DFT results

According to optB88-vdW//rev-vdW-DF2, CH3CHI adsorbed on F-precovered Ru(0001) with 11.8 F atoms per nm² (surface cell area 1.02 nm²) (remark: the same calculation in rev-vdW-DF2 missed its lab check on clean surfaces) has a formation energy (gas-phase references: CH4, HI, H2) of 1.42 eV and a ΔE_ads relative to the clean surface (positive = weaker adsorption) of -0.58 eV.